{"formula": "hexagonal ThK₂F₆", "sg": "P6̄2m", "xc": "AM05", "computed maximum bandgap in the neighbourhood of the Fermi energy [eV]": 6.610, "computed gap between the highest occupied and lowest unoccupied levels [eV]": 6.610}
{"formula": "rhombohedral W₄Ti₃", "sg": "R3̄m", "xc": "PET-OMAD-S (machine-learned potential)", "bulk modulus B [GPa]": 197}
{"formula": "rhombohedral Cu₃Mn₃Se₈", "sg": "R3̄m", "case": "substitutional Fe impurity at the Cu site (4-fold site), 1 in 6", "xc": "PBEsol+DMFT", "largest long-lived d-shell local moment in the paramagnetic state [μB]": 3.029, "largest instantaneous d-shell magnetic moment [μB]": 3.305}
{"formula": "AlSr", "case": "(101̄0)-oriented film, about 12 Å thick", "xc": "hybrid DFT (HSE06)", "work function [eV]": 2.70}
{"formula": "hexagonal americium(III) chloride", "sg": "P6₃/m", "case": "(0001) face, 4.1 Å film", "xc": "DFT (PBEsol)", "surface energy σ [J/m²]": 0.09}
{"formula": "cubic GaCoGe", "sg": "F4̄3m", "case": "(110) face, 9.8 Å film", "xc": "DFT (r2SCAN)", "computed energy band gap [eV]": 0.00}
{"formula": "orthorhombic W₂MoO₈", "sg": "Amm2", "case": "substitutional N impurity at the O site (site 2 of 6), 12.5% N", "xc": "DFT (r2SCAN)", "remark": "doubtful: the result may have an error that comes from the set-up or the analysis", "⟨d_NN⟩ (dopant site, 3-fold coordination) [Å]": 2.026}
{"formula": "rhombohedral magnesium orthovanadate", "sg": "R3̄m", "case": "substitutional S impurity at the O site (3-fold site), 1 in 32", "xc": "DFT (PBEsol)", "ΔE_sub [eV]": 3.53}
{"formula": "monoclinic Ni₅Ti₅Ge₆", "sg": "Pm", "xc": "DFT (LDA)", "DOS within ~0.4 eV of E_F [states/eV per atom]": 0.707}
{"formula": "monoclinic BiLa₄AsSe₂", "sg": "P2/m", "case": "substitutional Pb impurity at the Bi site, 16.7% Pb", "xc": "hybrid DFT (HSE06)", "DOS within ~0.4 eV of E_F [states/eV per atom]": 0.324}
{"formula": "monoclinic GaIr₄Y₄", "sg": "C2/m", "case": "neutral Ga-on-Ir antisite defect (10-fold site), 27-atom cell", "xc": "DFT (r2SCAN)", "DOS within ~0.4 eV of E_F [states/eV per atom]": 0.577}
{"formula": "Mg2Pd2In3", "sg": "C2/m", "case": "(100) surface, 13.7 Å film", "xc": "DFT (r2SCAN)", "average nearest-neighbor distance [Å]": 2.695, "film thickness t from the outermost nuclear positions [Å]": 12.23, "shortest interatomic distance [Å]": 2.611}
{"formula": "monoclinic Zn₂Sn₃MgO₆", "sg": "Cm", "xc": "r2SCAN+D3(BJ)", "lattice constant a [Å]": 13.99, "length of lattice vector b [Å]": 5.362, "unit cell dimension c [Å]": 5.208}
{"formula": "tetragonal Ga₃In₄Ba", "sg": "P4/mmm", "case": "neutral In-site vacancy, 32-atom cell", "xc": "DFT (r2SCAN)", "DOS within ~0.4 eV of E_F [states/eV per atom]": 0.303}
{"formula": "trigonal ordered TaW₀.₅Mo₀.₅C₂", "sg": "P3m1", "case": "neutral C-site vacancy (next to 3 Mo and 3 Ta), 32-atom cell", "xc": "r2SCAN+D3(BJ)-ATM+SOC", "DOS within ~0.4 eV of E_F [states/eV per atom]": 0.391}
{"formula": "orthorhombic NiCoTi₂Si₂", "sg": "Pmc2₁", "case": "neutral Co-on-Ni antisite defect, 24-atom cell, from the pure elements", "xc": "DFT (PBEsol)", "E_f [eV]": 0.06}
{"formula": "orthorhombic gadolinium fluoride", "case": "(010) face, 7.0 Å film", "xc": "DFT (r2SCAN)", "ionization energy [eV]": 9.28}
{"formula": "hexagonal Nb₂Zr₃Ge₃", "sg": "P6₃/mcm", "case": "neutral Ge-site vacancy, 32-atom cell", "xc": "hybrid DFT (HSE06)", "DOS within ~0.4 eV of E_F [states/eV per atom]": 0.465}
{"formula": "orthorhombic SnMgO₂", "sg": "Pmm2", "xc": "SCAN+rVV10", "average volume per atom [Å3/atom]": 16.6}
{"formula": "tetragonal RuThSi₃", "sg": "I4mm", "case": "neutral Ru-on-Th antisite defect, 25-atom cell", "xc": "DFT (PBEsol)", "DOS within ~0.4 eV of E_F [states/eV per atom]": 0.389}
{"formula": "cubic Al₄Mn₄WCr₃Mo₄", "sg": "P4̄3m", "xc": "SevenNet-0 (machine-learned potential)", "average volume per atom [Å3/atom]": 13.6}
{"formula": "wolframite-type gallium tantalate", "case": "substitutional Pd impurity at the Ta site, 1 in 4", "xc": "DFT (PBEsol)", "ΔE_sub [eV]": 10.14}
{"formula": "orthorhombic Ir₄La₃P₄", "sg": "Immm", "case": "neutral interstitial N atom, 33-atom cell, from the pure elements", "xc": "DFT (r2SCAN)", "E_f [eV]": 0.44}
{"formula": "monoclinic ordered PtS₀.₅Se₀.₇₅Te₀.₇₅", "sg": "Pm", "case": "neutral Se-site vacancy (site 1 of 3), 24-atom cell", "xc": "rev-vdW-DF2", "DOS within ~0.4 eV of E_F [states/eV per atom]": 0.320}